crystal, space group, system, functional, remark, result
a-SiO2 with 4.1 surface OH sites per nm², -, "band of the O-H stretch of hydrogen-bonded OH bonded to Si (one mode per cell) at the reacting site after the step O-H* + O-SiMe2(NMe2)* → (O)2SiMe2* + HNMe2 (earlier: SiMe2(NMe2)2 binds at O-H and loses NMe2 as HNMe2), slab model with a cell area of 1.5 nm²", r2SCAN+rVV10, "one small patch, and a learned potential made the glass; the product may have lower forms", mean length of the stretching bonds 0.973 Å; Cartesian force constant between the bond's two atoms (along the bond) 43.7 eV/Å²; hydrogen-bond length from H to O 1.79 Å
monoclinic InGaZnO4, #10, "substitutional Fe impurity at the Ga site, Ga and Zn ordered in rows, charge 0, spin 5/2, about Cs symmetry, nucleus: Ga with 5 O at 1.87 to 2.17 Å, 3.31 Å from the atom with the most spin, mean of 2 alike", HSE06, the isotropic part lacks core polarization, principal ⁶⁹Ga hyperfine value (smallest in size) 5.72 MHz; principal ⁶⁹Ga hyperfine value (middle in size) 6.36 MHz; principal ⁶⁹Ga hyperfine value (largest in size) 8.35 MHz
"Si0.5Ge0.5 (100) (2x1, H termination, 1 H/dimer atom)", -, "reaction Si-H* + BCl3 → Si-BCl2* + HCl (ligand exchange on a hydrogen-ended surface), 1.22 nm² simulation cell", transition-state theory on ωB97M-V//r2SCAN+rVV10 with a CCSD(T) cluster correction, not checked against measurements; one random arrangement of the alloy, "log10 of the rate of crossing the barrier in s⁻¹ (from the gas at 1 Torr, per free site, 100 °C) -16.8; log10 of the rate of crossing the barrier in s⁻¹ (from the gas at 1 Torr, per free site, 200 °C) -12.8; log10 of the rate of crossing the barrier in s⁻¹ (from the gas at 1 Torr, per free site, 300 °C) -10.2; log10 of the rate of crossing the barrier in s⁻¹ (from the gas at 1 Torr, per free site, 400 °C) -8.3; log10 of the rate constant of crossing the barrier in s⁻¹ (from the adsorbed state, 100 °C) -10.1; log10 of the rate constant of crossing the barrier in s⁻¹ (from the adsorbed state, 200 °C) -5.3"
a-Al2O3 slab with 7.2 surface OH per nm², -, "reaction MoCl5 → MoCl4* + Cl* at a full inhibitor layer of benzotriazole (bound by benzotriazole + OH* → C6H4N3* + H2O; 3.6 per nm²), less one molecule per cell,, A = 1.11 nm², P = 10 Pa", transition-state theory on rev-vdW-DF2//r2SCAN+rVV10, "not checked against measurements; a product has no bond to the surface, and might desorb; an unconfirmed saddle; one patch of a glass that a learned potential made; other bonds change too; the slab has a lower form; with estimated vibrations", log10 of the reverse rate constant in s⁻¹ (400 °C) 1.6
H transfer from Ru(acac)2* to the Ru(0001) surface to give Ru(CH3C(O)CHC(CH2)O)(acac)* + H*, -, acac: acetylacetonate, harmonic transition-state theory on optB88-vdW//rev-vdW-DF2, the same calculation in rev-vdW-DF2 missed its lab check on barriers, "log10 of the forward rate constant in s⁻¹ (200 °C) 11.0; log10 of the forward rate constant in s⁻¹ (300 °C) 11.3; log10 of the forward rate constant in s⁻¹ (400 °C) 11.6; log10 of the backward rate constant in s⁻¹ (300 °C, per site at unit coverages) 4.7"
"Cl/Si(100)-(2×1) (1 ML, one Cl per dimer atom)", -, "C atom (in C2H5; bonded to 3 H and C) of reacted GaEt3 (split into C4H10ClGa (with Cl from the slab, with no bond to the surface) and C2H5 (on Si)), surface coverage 0.85 nm⁻²", HSE06 ΔSCF on r2SCAN+rVV10 geometries, not checked against measurements; other products may be lower, core-level C 1s binding-energy shift (relative to C bonded to 3 H and C in gaseous GaEt3) -0.69 eV
the reaction Al(CH3)Br2* → AlBr2* + CH3* on Mo(110), -, -, harmonic transition-state theory on r2SCAN+rVV10//rev-vdW-DF2, "the same calculation in rev-vdW-DF2 missed its lab check on barriers; a lower path, on which other bonds change too, may exist; only an estimate, as no saddle converged; a reactant or product has no intact minimum", "log10 of the backward rate constant in s⁻¹ (300 °C, per site at unit coverages) -11.6"
4H-SiC, P63mc, "B on C's site next to N on C's site, 4H polytype, charge +1, spin 1/2, on the hexagonal site of C and the quasi-cubic site of C, about C1 symmetry, nucleus: Si with 3 C at 1.87 to 1.91 Å and 1 B at 1.98 Å, 1.98 Å from the atom with the most spin", PBEsol on HSE06 geometries, -, net spin on the atom (in its Voronoi cell) 0.039 electrons
the reaction BHOC(CF3)(CHC(CF3)(O))* → hfac* + BH* on Rh(211), -, hfac: hexafluoroacetylacetonate, rev-vdW-DF2, not checked against measurements, reaction energy (each species adsorbed separately) 0.03 eV
"hydroxylated monoclinic HfO2(-111), with 2.3 terminal OH and 2.3 bridging OH per nm²", -, "O atom (bonded to Mo) of intact adsorbed MoOCl4, coverage 0.76 per nm²", HSE06 ΔSCF on r2SCAN+rVV10 geometries, "not checked against measurements; partly dissociated, with a bond stretched by over 18%; a bond of the surface opens; less sure, as electrons probably drifted into a level that the hole pulls down", core-level O 1s binding-energy shift (relative to O bonded to Mo in gaseous MoOCl4) -2.29 eV
reaction Ni(tmeda)(C2H4)Cl* → Ni(tmeda)Cl* + C2H4* on Al/Ni-terminated NiAl(110), -, tmeda: tetramethylethylenediamine, harmonic transition-state theory on r2SCAN+rVV10//rev-vdW-DF2, "the same calculation in rev-vdW-DF2 missed its lab check on barriers; a bond is so stretched that an adsorbate may be little more than its pieces; only an estimate, as no saddle converged", log10 of the forward rate constant in s⁻¹ (200 °C) 12.2; log10 of the forward rate constant in s⁻¹ (300 °C) 12.6; log10 of the forward rate constant in s⁻¹ (400 °C) 12.8
amorphous phase of In-Ga-Zn-O with 2:2:1 cation stoichiometry, -, "Ga atom (bonded to 5 O; 3.83 Å from the defect) at interstitial H (charge +1; as a hydroxyl; nearest metals Ga at 2.3 Å, Ga at 2.4 Å, Ga at 2.6 Å, Zn at 2.7 Å and In at 2.7 Å)", LAK on r2SCAN geometries, such values missed their lab check; a learned potential made the glass, quadrupole coupling C_Q of ⁷¹Ga -9.0 MHz